aqueous [Fe(C7H4O3)(H2O)4]⁺, octahedral, sextet, ligand bound by 1 carboxyl O and 1 phenolic O; ligand, in any protonation state: salicylate | B3LYP-D4/C-PCM with no outer waters | max. harmonic vib. freq.: 3819 cm^-1